First-principles data

HSE12s run on Ni2 Pt7 (P-31m), +1.6% biaxial strain parallel to (11-20) finished: density of states within about 0.2 eV of the Fermi energy = 0.436 states/eV per atom, spin polarisation near the Fermi level = -26.41 %, maximum local spin moment = 1.654 μB
DFT-PBEsol run on Ga1 Ge1 Mo4 (P4/mmm) finished: density of states within about 0.2 eV of the Fermi energy = 0.707 states/eV per atom, Voigt–Reuss–Hill shear modulus = 86.62 GPa, VRH Young's modulus = 230.1 GPa, stiffness matrix element C11 = 353.1 GPa, stiffness matrix element C12 = 150.1 GPa, stiffness matrix element C13 = 166.9 GPa
optB88-vdW run on Mn1 V2 (I4/mmm), -0.5% biaxial strain parallel to (110) finished: density of states within about 0.2 eV of the Fermi energy = 0.507 states/eV per atom, mean magnitude of the group velocity on the Fermi surface = 5.144 10⁵ m/s, total energy per atom referenced to zero strain = 0.688 meV atom⁻¹, average in-plane stress (tensile positive) = -1.792 GPa
r2SCAN+rVV10 run on B1 Co1 (Pnma), -1.6% biaxial strain parallel to (001) finished: density of states within about 0.2 eV of the Fermi energy = 0.156 states/eV per atom, total energy per atom referenced to zero strain = 6.749 meV atom⁻¹, average in-plane stress (tensile positive) = -9.211 GPa
DFT-PBEsol run on CeBr2I (Cmcm), on the lattice of AcBr2I finished: density of states within about 0.2 eV of the Fermi energy = 2.094 states/eV per atom, spin polarisation near the Fermi level = 100 %, maximum local spin moment = 1.008 μB
MS1 run on P4 V1 (C2/c), -2.4% biaxial strain parallel to (100) finished: density of states within about 0.2 eV of the Fermi energy = 0.429 states/eV per atom
HSE12s run on Cu1 La1 Zn2 (R3m) finished: density of states within about 0.2 eV of the Fermi energy = 0.671 states/eV per atom, mean magnitude of the group velocity on the Fermi surface = 4.490 10⁵ m/s
r2SCAN+rVV10 run on RuMn (R-3m), on the lattice of NiMn finished: density of states within about 0.2 eV of the Fermi energy = 1.451 states/eV per atom, mean magnitude of the group velocity on the Fermi surface = 3.457 10⁵ m/s
DFT-HSE06 run on Ni3Si (Pm-3m) finished: density of states within about 0.2 eV of the Fermi energy = 0.329 states/eV per atom, mean magnitude of the group velocity on the Fermi surface = 1.933 10⁵ m/s
AM05 run on Au2 Sc1 Sn1 (P4/mmm) finished: density of states within about 0.2 eV of the Fermi energy = 0.528 states/eV per atom, mean magnitude of the group velocity on the Fermi surface = 6.725 10⁵ m/s
r2SCAN+SOC run on Al1 Ga1 Li1 Sc1 (Pmmm) finished: density of states within about 0.2 eV of the Fermi energy = 0.449 states/eV per atom, mean magnitude of the group velocity on the Fermi surface = 5.541 10⁵ m/s
r2SCAN+rVV10 run on delta-Al3Ni2, uniaxial ε_[11-20] = -3%, ε_⊥ = 0 finished: density of states within about 0.2 eV of the Fermi energy = 0.235 states/eV per atom